{"compound": "TaAu", "space_group": "P4/mmm", "method": "DFT (PBEsol)", "N(E) within ~0.4 eV of E_F [states/eV per atom]": 0.748, "maximum phonon frequency at Γ (simulation cell) [cm⁻¹]": 166.0}